{"formula": "gas-phase reaction MoOF3 → MoOF2 + F", "xc": "r2SCAN+rVV10//PBE0-D3(BJ)", "ΔH_rxn at 298 K [kJ mol⁻¹]": 475.7}
{"formula": "gas-phase reaction WF6 + HOSiH2OSiH2OH → W(OSiH2OSiH2OH)F5 + HF", "case": "second reactant: a molecular model of a pair of neighbouring silanols; surface modeled: silica", "xc": "PBE0-D3(BJ)//ωB97X-D3(BJ)", "remark": "not checked against measurements", "heat of reaction ΔH at 298 K [kJ mol⁻¹]": -25.3}
{"formula": "the gas-phase oxidative addition Ir(C2H4)Cp + CH3OH → IrH(C2H4)(CH3O)Cp", "xc": "r2SCAN-D4//ωB97X-D3(BJ)", "remark": "the same calculation in ωB97M-V missed its lab check on transition metals' reaction enthalpies", "heat of reaction ΔH at 298 K [kJ mol⁻¹]": -108.7}
{"formula": "the gas-phase insertion MoCl4 + SiCl2 → Mo(SiCl3)Cl3", "xc": "PBE0-D3(BJ)//ωB97X-D3(BJ)", "remark": "the same calculation in ωB97M-V missed its lab check on transition metals' reaction enthalpies", "heat of reaction ΔH at 298 K [kJ mol⁻¹]": -173.5}
{"formula": "gas-phase reaction (CH3)2NNH2 → CH3NNH2 + CH3", "xc": "RPBE//PBE0-D3(BJ)", "remark": "not checked against measurements", "ΔH_rxn at 298 K [kJ mol⁻¹]": 216.8}
{"formula": "gas-phase reaction CHICO → CHCO + I", "xc": "CCSD(T)//PBE0-D3(BJ)", "ΔH_rxn at 298 K [kJ mol⁻¹]": 227.5}
{"formula": "the gas-phase insertion ZrCl4 + SiF2 → Zr(SiClF2)Cl3", "xc": "PW6B95-D3(BJ)//ωB97X-D3(BJ)", "remark": "the same calculation in ωB97M-V missed its lab check on transition metals' reaction enthalpies; the bond is only partly broken in the product", "heat of reaction ΔH at 298 K [kJ mol⁻¹]": -31.5}
{"formula": "gas-phase reaction SnH3Et → SnH4 + C2H4", "xc": "r2SCAN-D4//PBE0-D3(BJ)", "remark": "not checked against measurements", "heat of reaction at 298 K (ΔH, negative if exothermic) [kJ mol⁻¹]": 108.3}
{"formula": "gas-phase reaction PH2(OH) → PH + H2O", "xc": "CCSD(T)//PBE0-D3(BJ)", "remark": "not checked against measurements", "heat of reaction at 298 K (ΔH, negative if exothermic) [kJ mol⁻¹]": 191.8}
{"formula": "gas-phase reaction Ru(chd)(CO)2 + Si(OH)(OSiH3)3 → RuH(OSi(OSiH3)3)(chd)(CO)2", "case": "second reactant: a molecular model of a lone silanol; surface modeled: silica; chd: 1,3-cyclohexadiene", "xc": "ωB97M-V//ωB97X-D3(BJ)", "remark": "not checked against measurements; the path may end in a higher isomer of the product", "heat of reaction ΔH at 298 K [kJ mol⁻¹]": -49.6, "reaction Gibbs energy ΔrG at 100 °C and 1 bar [kJ mol⁻¹]": 34.9, "reaction Gibbs energy ΔrG at 200 °C and 1 bar [kJ mol⁻¹]": 58.1, "reaction Gibbs energy ΔrG at 300 °C and 1 bar [kJ mol⁻¹]": 81.3, "reaction Gibbs energy ΔrG at 400 °C and 1 bar [kJ mol⁻¹]": 104.3}
{"formula": "gas-phase reaction WO2Br2 + H2 → WO2HBr + HBr", "xc": "ωB97M-V//PBE0-D3(BJ)", "remark": "not checked against measurements", "heat of reaction at 298 K (ΔH, negative if exothermic) [kJ mol⁻¹]": 113.0, "G(products) − G(reactants) at 298 K and 1 bar [kJ mol⁻¹]": 102, "G(products) − G(reactants) at 500 K and 1 bar [kJ mol⁻¹]": 95, "G(products) − G(reactants) at 700 K and 1 bar [kJ mol⁻¹]": 88}
{"formula": "gas-phase reaction SrCp2 + HF → SrCpF + CpH", "xc": "CCSD(T)//PBE0-D3(BJ)", "remark": "not checked against measurements", "heat of reaction at 298 K (ΔH, negative if exothermic) [kJ mol⁻¹]": 8.8}